r2SCAN meta-GGA predicts that the yttrium nickel germanide YNi2Ge2 (I4/mmm) has a density of 7.34 g/cm³, an energy above competing phases of -54 meV/atom, a cohesive energy of 4.95 eV/atom and a states at Fermi level of 0.61 per eV per atom.
r2SCAN meta-GGA gives the zirconium gallium antimonide ZrGaSb (I4/mmm) a density of 7.27 g/cm³, an energy above competing phases of 104 meV/atom, a cohesive energy of 4.24 eV/atom and a states at Fermi level of 0.68 per eV per atom.
VASP (PBEsol) gives Si, doped with 10^20.5 cm⁻³ Ga, grown at 1200 °C a log10 of the holes per cm³ of 20.50, an acceptor level of 0.0362 eV and a supersaturation of 0.0713 eV.
r2SCAN meta-GGA predicts that NaLaVO4 (P4/nmm) has a largest atomic moment of 0.66 μB, a magnetisation of 0.00 T and a lead of parallel spins over the best other order of -68 meV per magnetic atom.
r2SCAN meta-GGA predicts that the copper iridium oxide CuIrO2 (P63/mmc) has a formation energy of -0.56 eV per atom.
r2SCAN+rVV10 gives the (001) surface of lithium nickel phosphide LiNiP (P4/nmm) (NSP calculation) a work function of 2.97 eV.
r2SCAN+rVV10 gives fluorite-type HgF2 a density of 9.40 g/cm³ and a cohesive energy of 2.46 eV/atom. As measured, HgF2 (Fm-3m) has a cohesive energy of 2.25 eV per atom (heats of formation).
RPBE gives the (103) surface of ZnAl intermetallic (P4/mmm) an adsorption energy of Cl by RPBE of -1.12 eV, an adsorption energy of OH by RPBE of -0.78 eV and an adsorption energy of Cl less that of OH by RPBE of -0.34 eV.
r2SCAN meta-GGA gives Li2AlON (P63mc) an electronic permittivity by r2SCAN of 3.48.
r2SCAN meta-GGA predicts that LaRhO3 (R-3c) has a calculated band gap of 0.92 eV. Measurements on LaRhO3 (Pnma) find a band gap of 1.35 eV.
r2SCAN meta-GGA predicts that the rubidium scandium oxide RbScO2 (R-3m) has a net magnetic moment of 0.00 μB per atom.
BEEF-vdW gives Eu2TeF2 (I4/mmm) a largest atomic moment of 6.77 μB, a magnetisation of 1.39 T and a lead of parallel spins over the best other order of 4 meV per magnetic atom.